First-principles data

| Formula | Case | Theory | Remark | C_Q(¹⁷O) [MHz] | Quadrupole asymmetry parameter η |
|---|---|---|---|---|---|
| amorphous 1:1:2 indium-gallium-zinc oxide | O atom (bonded to 2 In and 1 Zn; 3.43 Å from the defect) at an O vacancy (charge 0; the missing O was bonded to 2 In and 2 Zn; nearest metals Zn at 1.6 Å, In at 1.9 Å, In at 2.4 Å, Zn at 2.6 Å and Ga at 3.3 Å) | r²SCAN | such values missed their lab check; a learned potential made the glass | 4.03 | 0.78 |